formula & space group & case & method & remark & formation energy E_f [eV] \\
\hline
AlGaInP₃ & P2₁ & neutral Ga vacancy, 24-atom cell, chemical potentials of the pure elements & MACE-MPA-0+D3(BJ) (machine-learned potential) & - & 3.44 \\
ReTa₃Se₈ & Imm2 & neutral Re-on-Ta antisite (site 2 of 2), 24-atom cell, chemical potentials of the pure elements & PET-OMat-S (machine-learned potential) & doubtful: it includes the strain energy of another functional's geometry & 0.91 \\
HfPt4Se10 & P-3m1 & neutral Se vacancy (site 2 of 5), 45-atom cell, from the pure elements & r2SCAN+D3(BJ) & - & 2.05 \\
NiVZr & Amm2 & neutral vanadium-on-Ni antisite (next to 2 Ni, 4 V and 6 Zr), 36-atom cell, chemical potentials of the pure elements & DFT-r2SCAN & - & 0.71 \\